DFT results

Within RPBE on rescaled r²SCAN geometries, a free-standing (110) slab, 0.67 nm thick, of Rh (Fm-3m, no. 225) (5 atomic planes, ordered array of 9.8 Cl adatoms per nm² on the upper surface, at 300 K, current flow in the [001] direction) (remark: not checked against measurements; functionals differ widely on its moments; the adsorbed atoms are so close that they probably repel and overlap) is found to have a ballistic conductance per unit width at E − E_F = -0.2 eV of 11.5 G₀/nm, a ballistic conductance per unit width at E − E_F = -0.1 eV of 11.7 G₀/nm, a ballistic conductance per unit width at E − E_F = +0.1 eV of 11.8 G₀/nm and a ballistic conductance per unit width at E − E_F = +0.2 eV of 11.9 G₀/nm.
Within scalar-relativistic MP2, the isolated neutral Fe–Hf diatomic system (lowest state found, impact parameter b = 0, vs. E_cm) (remark: not checked against measurements; lacks spin-orbit coupling, which matters here; less sure, as one determinant describes the pair poorly; far from CCSD(T), as second order isn't enough) is found to have a minimum approach distance at an energy of 1 eV of 1.441 Å, a minimum approach distance at an energy of 3 eV of 1.419 Å, a minimum approach distance at an energy of 10 eV of 1.341 Å and a minimum approach distance at an energy of 30 eV of 1.213 Å.
Within PBEsol, wurtzite AlN with Zn on 4.17% of the cation sites and Si on 4.17% of the cation sites (stress-free, one quasi-random Al44Zn2Si2N48 cell, lowest unconstrained path found for polarization reversal in 48 formula units) (remark: not checked against measurements) is found to have a barrier height for polarization switching of 90.2 meV per formula unit.
Within rev-vdW-DF2 on r²SCAN+rVV10 geometries, one Ne atom in low-k organosilicate glass (SiCOH) with a 2:3 CH3:Si ratio (Si27C18O45H54 supercell) (at the bottleneck of one cell, in a ring of 13 Si and 13 O atoms, centered 1.42 Å from the nearest atom of the unperturbed glass, shortest contact Ne–H 2.31 Å) (remark: not checked against measurements; the glass is a bond-switching model) is found to have an activation energy of permeability (peak of the lowest-barrier path across the glass, gas-phase reference) of 0.27 eV and a diffusion activation energy E_D (maximum along the most favourable pathway through the glass, measured from the most stable site) of 0.39 eV.
An O atom (neighbours Ga at 1.89 Å (which has 4 O), Zn at 2.00 Å (3 O), In at 2.10 Å (6 O); 3.55 Å from the defect) at an O vacancy holding one H (charge -1; as H on metal; the missing O was bonded to 2 In and 2 Zn; nearest metals Zn at 1.8 Å, In at 2.1 Å, Zn at 2.1 Å, In at 2.4 Å and Ga at 3.3 Å) in a-InGaZnO4 (cooling rate 270 K/ps) was studied in LAK on r²SCAN geometries (remark: such values missed their lab check; a learned potential made the glass; it may ionize in a larger cell; metals trap two of the electrons, and in HSE06 such forms are almost never as stable as charge +1), where its ¹⁷O quadrupolar coupling constant C_Q equals -3.85 MHz and its EFG asymmetry parameter η equals 0.59.
the oxidation of the In–N bond in the InN cluster model InCl2(H2O)-NH2 by Br2 in aqueous solution (3 further explicit waters, etchant at 1 mol/L) was studied in ωB97M-V/SMD//B3LYP-D4 (remark: this method missed its lab check; includes the metal's uptake of water; the metal may hold too few waters), where its ΔE_elec of the reactant complex vs. separated reactants equals -57.5 kJ/mol and its electronic energy ΔE of the product complex referenced to the free reactants equals -97.4 kJ/mol.
Within rev-vdW-DF2, Hf(HCl)NCl2 adsorbed on HfN(100) exposing both Hf and N atoms is found to have a d(Hf–N) in the adsorbate of 1.86 Å.
Within r²SCAN+rVV10, one CO2 molecule in hydrogenated a-Si containing 10 atomic percent hydrogen (represented by H12Si108) (most stable site in a single supercell, center 2.11 Å from the nearest unperturbed host atom, shortest guest–host distance d(O–H) = 2.26 Å, static) (remark: a learned potential made the glass; for the intact gas, which may also react with the glass) is found to have a highest harmonic frequency of the guest (host atoms fixed) of 2390 1/cm, a harmonic vibrational frequency of the guest's 2nd highest mode with the glass atoms frozen of 1350 1/cm, an ω_harm of the guest (3rd highest mode, fixed host) of 590 1/cm, a harmonic wavenumber ν̃ of the 4th highest guest mode in a rigid glass matrix of 560 1/cm, a harmonic wavenumber ν̃ of the 5th highest guest mode in a rigid glass matrix of 180 1/cm and a harmonic wavenumber ν̃ of the 6th highest guest mode in a rigid glass matrix of 160 1/cm.
Within PBEsol, polar ZrO2 (Pca2_1, No. 29) with 12.5% overall cation-site Y occupancy built up by successively filling adjacent cation layers parallel to the bc plane and 3.12% of the O positions left empty to compensate (zero stress, Zr28Y4O62 supercell, homogeneous polarization switching via the tetragonal phase) (remark: the same calculation in r2SCAN+rVV10 missed its lab check; the polar phase is strongly distorted; includes an atom's hop to another site; real films switch at far lower fields) is found to have a theoretical intrinsic coercivity from the steepest slope of the polarization-reversal path, forward of 6.9 MV/cm and an intrinsic E_c from the steepest slope of the path (backward) of 6.8 MV/cm.
Within rev-vdW-DF2//r²SCAN+rVV10, the etch step (*Si)SiH2(OH) + HF(g) → *SiH + SiH2F(OH)(g) (HF breaking the last Si-Si back bond) on H-terminated Si(111) with one H per top-layer Si atom (1.15 nm² surface cell) (remark: r2SCAN+rVV10 missed its lab check on barriers) is found to have an intrinsic barrier from the adsorbed state of 1.50 eV, a transition-state energy relative to the separated reactants of 1.10 eV and a reverse barrier from the adsorbed products of 2.46 eV.
Within r2SCAN, the tetragonal (P42/nmc) phase of ZrO2 doped with Dy on 6.25% of cation sites, with 1.56% of the O sites vacant for charge compensation (stress-free, Zr30Dy2O63 SQS supercell, one configuration) (remark: not checked against measurements) is found to have a mean optical dielectric constant of 5.02.
Within r²SCAN+rVV10, Mn_4 on clean monoclinic HfO2(-111) (best structure from the search, no reaction with the substrate) (remark: this method missed its lab check) is found to have an average energy per atom needed to remove all atoms of the cluster from the surface to vacuum as free atoms of 2.09 eV and an energy cost of dividing into two surface-bound clusters with 2 and 2 atoms of 1.09 eV.
A Hf atom (in C12H27HfO3; bonded to 3 O, and to 2 N of the surface) of the adsorbed product of the step N-H* + Hf(OtBu)4 → N-Hf(OtBu)3* + tBuOH on β-Si3N4(0001) with 6.0 NH2 and 6.0 NH per nm² (coverage 0.67 per nm²) was studied in r²SCAN ΔSCF on r²SCAN+rVV10 geometries (remark: not checked against measurements; the product may have lower forms; less sure for a transition metal in a compound), where its core-level Hf 4f7/2 binding-energy shift (relative to Hf bonded to 4 O in gaseous Hf(OtBu)4) equals -1.06 eV, its initial-state part of the Hf 4f7/2 shift (relative to Hf bonded to 4 O in gaseous Hf(OtBu)4) equals -0.10 eV and its final-state (screening) part of the Hf 4f7/2 shift (relative to Hf bonded to 4 O in gaseous Hf(OtBu)4) equals -0.96 eV.
Within r2SCAN, the N_O defect in a-In-Ga-O (In/Ga = 1/2) (charge +1, as N bonded to an O, with O bonded to Ga at 1.92 Å, Ga at 2.04 Å, and N bonded to Ga at 1.95 Å, Ga at 2.06 Å, In at 2.21 Å) (remark: a learned potential made the glass) is found to have an O–N bond length of 1.529 Å, a highest harmonic vibrational frequency of the defect atoms (host fixed) of 783 1/cm, a net atomic charge of that O from Bader analysis of -0.93 e and a net atomic charge of that N from Bader analysis of -0.88 e.
the F_O defect in a-In-Zn-O (In/Zn = 1/3) (fourfold oxygen site, bonds of 1.93, 1.96 and 2.19 Å to Zn and 2.17 Å to In before defect formation) was studied in DD-PBE0 (remark: a learned potential made the glass; not checked against measurements; one site in one model), where its O vacancy filling energy relative to ½F2 (q = 0 empty, q = +1 filled, E_F at the CBM, negative if exothermic) equals -4.70 eV and its O vacancy filling energy relative to ½F2 (q = +2 empty, q = +1 filled, E_F at the CBM, negative if exothermic) equals -4.62 eV.
Within PBE0-D3(BJ), the gas-phase reaction SnHBr3 → SnHBr2 + Br is found to have a bond dissociation enthalpy at 298 K of 303.1 kJ/mol and a reaction entropy at 298 K and 1 bar of 146 J/(mol K).